Computed values

According to r²SCAN+rVV10, trigonal RhSeF in P3m1, No. 156 (at 600 K) has a median group velocity of heat-carrying phonons along the direction of highest thermal conductivity of 2.4 km/s and a median lifetime of heat-carrying phonons along the direction of highest thermal conductivity of 5.4 ps. According to DFT-r2SCAN, monoclinic GdB3O6 in C2/c, No. 15 (at 300 K) has a median speed of heat-carrying phonons along the lowest-κ direction of 2.0 km/s and a κ-weighted median phonon lifetime for transport along the least conductive direction of 3.2 ps. According to r²SCAN+U+rVV10, orthorhombic MnCoO4 in Pmc2_1, No. 26 (at 600 K) has a median speed of heat-carrying phonons along the lowest-κ direction of 1.8 km/s and a κ-weighted median phonon lifetime for transport along the least conductive direction of 18 ps. According to r²SCAN+rVV10, monoclinic PSe in C2/m, No. 12 (at 300 K) has a median group velocity of heat-carrying phonons along the direction of highest thermal conductivity of 2.4 km/s and a median lifetime of heat-carrying phonons along the direction of highest thermal conductivity of 7.3 ps. At the r²SCAN+rVV10 level, monoclinic RbSb2 in C2/m, No. 12 (at 600 K) shows a median group velocity of heat-carrying phonons along the direction of highest thermal conductivity of 1.1 km/s and a median lifetime of heat-carrying phonons along the direction of highest thermal conductivity of 2.7 ps. At the r²SCAN+U level, tetragonal V4Cs2O9 in P4_2/m, No. 84 (at 600 K) shows a median group velocity of heat-carrying phonons along the direction of highest thermal conductivity of 1.4 km/s and a median lifetime of heat-carrying phonons along the direction of highest thermal conductivity of 0.60 ps. According to r²SCAN+rVV10, rhombohedral Bi2CaTe4 in R-3m, No. 166 (at 300 K) has a median group velocity of heat-carrying phonons along the direction of highest thermal conductivity of 1.0 km/s and a median lifetime of heat-carrying phonons along the direction of highest thermal conductivity of 19 ps. According to r²SCAN+rVV10, hexagonal Ga4TeSe3 in P6_3mc, No. 186 (at 300 K) has a median group velocity of heat-carrying phonons along the direction of highest thermal conductivity of 1.6 km/s and a median lifetime of heat-carrying phonons along the direction of highest thermal conductivity of 40 ps. According to DFT-r2SCAN, trigonal Rb2W3O12Te in P31c, No. 159 (at 600 K) has a median group velocity of heat-carrying phonons along the direction of highest thermal conductivity of 1.4 km/s and a median lifetime of heat-carrying phonons along the direction of highest thermal conductivity of 1.1 ps. According to r²SCAN+U, monoclinic BaCrAs2O8 in C2/m, No. 12 (at 600 K) has a median group velocity of heat-carrying phonons along the direction of highest thermal conductivity of 2.2 km/s and a median lifetime of heat-carrying phonons along the direction of highest thermal conductivity of 0.46 ps. According to DFT-r2SCAN, monoclinic BaKB5O9 in P2_1/c, No. 14 (at 600 K) has a median speed of heat-carrying phonons along the lowest-κ direction of 1.2 km/s and a κ-weighted median phonon lifetime for transport along the least conductive direction of 2.6 ps. At the DFT-r2SCAN level, SrRhRuO6 in P312 (at 600 K) shows a median speed of heat-carrying phonons along the lowest-κ direction of 1.7 km/s and a κ-weighted median phonon lifetime for transport along the least conductive direction of 4.3 ps. At the r²SCAN+rVV10 level, K2NaGaAs2 in Ibam (at 300 K) shows a median group velocity of heat-carrying phonons along the direction of highest thermal conductivity of 1.5 km/s and a median lifetime of heat-carrying phonons along the direction of highest thermal conductivity of 7.4 ps. According to DFT-r2SCAN, hexagonal Tb2OSeF2 in P6_3/m, No. 176 (at 300 K) has a median group velocity of heat-carrying phonons along the direction of highest thermal conductivity of 1.6 km/s and a median lifetime of heat-carrying phonons along the direction of highest thermal conductivity of 7.6 ps. According to DFT-r2SCAN, trigonal CaSbAsO6 in P-31c, No. 163 (at 600 K) has a median group velocity of heat-carrying phonons along the direction of highest thermal conductivity of 2.8 km/s and a median lifetime of heat-carrying phonons along the direction of highest thermal conductivity of 5.1 ps. At the DFT-r2SCAN level, tetragonal CoYC in P4_2/mmc, No. 131 (at 600 K) shows a median group velocity of heat-carrying phonons along the direction of highest thermal conductivity of 2.6 km/s and a median lifetime of heat-carrying phonons along the direction of highest thermal conductivity of 8.5 ps. At the DFT-r2SCAN level, orthorhombic LaPS in Pnma, No. 62 (at 300 K) shows a median group velocity of heat-carrying phonons along the direction of highest thermal conductivity of 2.3 km/s and a median lifetime of heat-carrying phonons along the direction of highest thermal conductivity of 8.7 ps. At the r²SCAN+U level, BaMnO3 in P63cm (at 600 K) shows a median group velocity of heat-carrying phonons along the direction of highest thermal conductivity of 7.3 km/s and a median lifetime of heat-carrying phonons along the direction of highest thermal conductivity of 1.5 ps. At the DFT-r2SCAN level, orthorhombic PtLa2O4 in Cmce, No. 64 (at 600 K) shows a median group velocity of heat-carrying phonons along the direction of highest thermal conductivity of 2.1 km/s and a median lifetime of heat-carrying phonons along the direction of highest thermal conductivity of 3.3 ps. According to DFT-r2SCAN, orthorhombic HoTeO3Cl in Pnma, No. 62 (at 600 K) has a median speed of heat-carrying phonons along the lowest-κ direction of 1.2 km/s and a κ-weighted median phonon lifetime for transport along the least conductive direction of 2.7 ps. According to r²SCAN+rVV10, hexagonal GaSe in P-6m2, No. 187 (at 600 K) has a median speed of heat-carrying phonons along the lowest-κ direction of 1.2 km/s and a κ-weighted median phonon lifetime for transport along the least conductive direction of 38 ps. At the r²SCAN+rVV10 level, trigonal TaCoTe2 in P3m1, No. 156 (at 300 K) shows a median group velocity of heat-carrying phonons along the direction of highest thermal conductivity of 1.9 km/s and a median lifetime of heat-carrying phonons along the direction of highest thermal conductivity of 28 ps. According to r²SCAN+rVV10, monoclinic ZrTeSe4 in P2/m, No. 10 (at 300 K) has a median group velocity of heat-carrying phonons along the direction of highest thermal conductivity of 2.1 km/s and a median lifetime of heat-carrying phonons along the direction of highest thermal conductivity of 12 ps. According to DFT-r2SCAN, monoclinic Cr2MnSe4 in C2/m, No. 12 (at 300 K) has a median speed of heat-carrying phonons along the lowest-κ direction of 1.4 km/s and a κ-weighted median phonon lifetime for transport along the least conductive direction of 10 ps.